DFT results

1. D022 niobium trialuminide, Al3Ti-type structure: RPBE lattice parameter a 3.8758 Å, lattice constant c 8.6829 Å; vs experiment: a = 3.848, c = 8.615 Å (tetragonal)
2. wurtzite-phase GaN in which 2.08% vacancies on the cation sublattice are compensated by 2.08% vacancies on the nitrogen sublattice, variable-cell relaxation to zero stress, Ga<sub>47</sub>N<sub>47</sub> supercell: DFT-r2SCAN lattice parameter a 3.191 Å, c 5.198 Å